The reaction Sc* + 3 F* + 2 NMe3(g) → Sc vacancy + ScF3(NMe3)2(g) at a top Sc atom (originally bonded to 5 F) on ScF₃(100), fivefold site (in-plane supercell area: 1.62 nm2) was studied in RPBE//r2SCAN+rVV10 (remark: not checked against measurements; includes a rearrangement of the surface; the vacancy's form may be peculiar to r2SCAN+rVV10), where its overall reaction energy per atom removed equals 2.79 eV. The etch reaction ZrO2(s) + 4 CH3COOH(g) → Zr(CH3COO)4(g) + 2 H2O(g) of ZrO₂ bulk phase in P21/c was studied in r2SCAN+rVV10, where its overall reaction energy per atom removed equals 0.23 eV. Within HSE06-D3(BJ)//r2SCAN+rVV10, the reaction Al* + 3 F* + PEt3(g) → Al vacancy + AlF3(PEt3)(g) at a top Al atom (originally bonded to 6 F) on α-AlF₃(011̄2) at its sixfold-coordinated site (in-plane supercell area: 1.92 nm2) (remark: not checked against measurements) is found to have an overall reaction energy per atom removed of 3.52 eV. Within ωB97M-V//r2SCAN+rVV10, the reaction Hf* + 4 F* + 2 HI(g) → HfF2I2(g) + 2 HF(g) at the added Hf atom (originally bonded to 6 F) on HfF₄(100) with one added HfF₄ unit (in-plane supercell area: 1.52 nm2) (remark: r2SCAN+rVV10 missed its lab check on which materials etch) is found to have an overall reaction energy per atom removed of 2.82 eV. Within RPBE//r2SCAN+rVV10, the reaction Pb* + 2 F* + Zn(C2H5)2(g) → Pb vacancy + PbF(C2H5)(g) + ZnF(C2H5)(g) at a top Pb atom (originally bonded to 7 F) on (111) face of β-PbF₂ (in-plane supercell area: 1.35 nm2) (remark: r2SCAN+rVV10 missed its lab check on which materials etch; may include a rearrangement of the surface; the vacancy's form may be peculiar to r2SCAN+rVV10) is found to have an overall reaction energy per atom removed of 3.32 eV. The reaction Y* + 3 F* + Sn(acac)2(g) → YF2(acac)(g) + SnF(acac)(g) at the added Y atom (originally bonded to 6 F) on YF₃(010) with one added YF₃ unit (in-plane supercell area: 1.66 nm2) was studied in ωB97M-V//r2SCAN+rVV10 (remark: r2SCAN+rVV10 missed its lab check on which materials etch), where its overall reaction energy per atom removed equals 2.38 eV. Within RPBE//r2SCAN+rVV10, the etch reaction FeCl2(s) + TMEDA(g) → FeCl2(TMEDA)(g) (TMEDA = tetramethylethylenediamine) of FeCl₂ bulk phase in C2/m (remark: only r2SCAN+rVV10 has a lab check's verdict) is found to have an overall reaction energy per atom removed of -0.64 eV. Within r2SCAN+rVV10, the reaction Sn* + 4 F* + 3 SiBr4(g) → Sn vacancy + SnFBr3(g) + 3 SiFBr3(g) at a top Sn atom (originally bonded to 5 O and 1 F) on surface-fluorinated rutile-type SnO₂(110) with an areal F density of 9.3 nm⁻² (in-plane supercell area: 1.29 nm2) (remark: this method missed its lab check on which materials etch; sensitive to the slab's thickness) is found to have an overall reaction energy per atom removed of 2.63 eV. Within rev-vdW-DF2//r2SCAN+rVV10, the reaction Y* + 3 F* + 2 SiI4(g) → Y vacancy + YFI2(g) + 2 SiFI3(g) at a top Y atom (originally bonded to 3 O and 3 F) on fluorinated Y₂O₃(111) surface of the bixbyite phase at a F coverage of 3.1 nm⁻² (in-plane supercell area: 1.94 nm2) (remark: r2SCAN+rVV10 missed its lab check on which materials etch) is found to have an overall reaction energy per atom removed of 7.18 eV. The etch reaction SnF4(s) + 2 Hacnac(g) → SnF2(acnac)2(g) + 2 HF(g) (acnac = 4-iminopent-2-en-2-olate) of SnF₄ bulk phase in I4/mmm was studied in ωB97M-V//r2SCAN+rVV10 (remark: only r2SCAN+rVV10 has a lab check's verdict), where its overall reaction energy per atom removed equals 0.84 eV. Within rev-vdW-DF2//r2SCAN+rVV10, the reaction La* + 3 Cl* + HCOOH(g) → La vacancy + LaCl2(HCOO)(g) + HCl(g) at a top La atom (originally bonded to 8 Cl) on (101̄0)-oriented LaCl₃ surface (in-plane supercell area: 1.96 nm2) (remark: r2SCAN+rVV10 missed its lab check on which materials etch) is found to have an overall reaction energy per atom removed of 4.27 eV. The reaction Sr* + 2 F* + NH3(g) → Sr vacancy + SrF(NH2)(g) + HF(g) at a top Sr atom (originally bonded to 7 F) on (111)-oriented SrF₂ surface (in-plane supercell area: 1.29 nm2) was studied in HSE06-D3(BJ)//r2SCAN+rVV10 (remark: r2SCAN+rVV10 missed its lab check on which materials etch), where its overall reaction energy per atom removed equals 8.27 eV. The reaction Cd* + 2 F* + 2 Sn(acac)2(g) → Cd vacancy + Cd(acac)2(g) + 2 SnF(acac)(g) at a top Cd atom (originally bonded to 7 F) on (111)-oriented CdF₂ surface (in-plane supercell area: 1.50 nm2) was studied in rev-vdW-DF2//r2SCAN+rVV10 (remark: r2SCAN+rVV10 missed its lab check on which materials etch), where its overall reaction energy per atom removed equals 2.72 eV. The etch reaction 1/2 Al2O3(s) + 3 HCl(g) + 2 THF(g) → AlCl3(THF)2(g) + 1.5 H2O(g) of bulk Al2O3 in R-3c was studied in r2SCAN+rVV10, where its overall reaction energy per atom removed equals -0.86 eV. The etch reaction CaF2(s) + CH3OH(g) → CaF(OCH3)(g) + HF(g) of CaF₂ bulk phase in Fm-3m was studied in RPBE//r2SCAN+rVV10 (remark: only r2SCAN+rVV10 has a lab check's verdict), where its overall reaction energy per atom removed equals 3.88 eV. The etch reaction ZrF4(s) + 2 Htfac(g) → ZrF2(tfac)2(g) + 2 HF(g) (tfac = trifluoroacetylacetonate) of ZrF₄ bulk phase in C2/c was studied in ωB97M-V//r2SCAN+rVV10 (remark: only r2SCAN+rVV10 has a lab check's verdict), where its overall reaction energy per atom removed equals 2.04 eV. The etch reaction CuCl2(s) + 2 Htfac(g) → Cu(tfac)2(g) + 2 HCl(g) (tfac = trifluoroacetylacetonate) of bulk CuCl2 in C2/m was studied in HSE06-D3(BJ)//r2SCAN+rVV10 (remark: only r2SCAN+rVV10 has a lab check's verdict), where its overall reaction energy per atom removed equals 1.67 eV. The reaction Li* + F* + NH3(g) → Li vacancy + Li(NH2)(g) + HF(g) at a top Li atom (originally bonded to 5 F) on LiF(100) (1.18 nm² cell) was studied in RPBE//r2SCAN+rVV10 (remark: r2SCAN+rVV10 missed its lab check on which materials etch), where its overall reaction energy per atom removed equals 4.87 eV. The etch reaction NiCl2(s) + Hacnac(g) → NiCl(acnac)(g) + HCl(g) (acnac = 4-iminopent-2-en-2-olate) of NiCl₂ bulk phase in R-3m was studied in ωB97M-V//r2SCAN+rVV10 (remark: only r2SCAN+rVV10 has a lab check's verdict; another spin state is close in energy), where its overall reaction energy per atom removed equals 2.24 eV. The etch reaction MgCl2(s) + 2 PF3(g) → MgCl2(PF3)2(g) of MgCl₂ bulk phase in R-3m was studied in r2SCAN+rVV10, where its overall reaction energy per atom removed equals 1.94 eV. Within rev-vdW-DF2//r2SCAN+rVV10, the etch reaction CaO(s) + 2 Hhfac(g) → Ca(hfac)2(g) + H2O(g) of CaO bulk phase in Fm-3m (remark: only r2SCAN+rVV10 has a lab check's verdict) is found to have an overall reaction energy per atom removed of -0.27 eV. Within rev-vdW-DF2//r2SCAN+rVV10, the reaction Zn* + 2 F* + CH3CN(g) → Zn vacancy + ZnF2(CH3CN)(g) at a top Zn atom (originally bonded to 5 F) on (110)-oriented ZnF₂ surface (in-plane supercell area: 1.65 nm2) (remark: not checked against measurements) is found to have an overall reaction energy per atom removed of 2.54 eV. Within r2SCAN+rVV10, the reaction Pd* + 2 Cl* + 2 PEt3(g) → Pd vacancy + PdCl2(PEt3)2(g) at a top Pd atom (originally bonded to 4 Cl) on α-PdCl2(110) (1.55 nm² cell) (remark: not checked against measurements) is found to have an overall reaction energy per atom removed of -0.12 eV. Within HSE06-D3(BJ)//r2SCAN+rVV10, the etch reaction CuI(s) + 2 pyridine(g) → CuI(py)2(g) (py = pyridine) of bulk CuI in F-43m (remark: only r2SCAN+rVV10 has a lab check's verdict) is found to have an overall reaction energy per atom removed of 0.52 eV.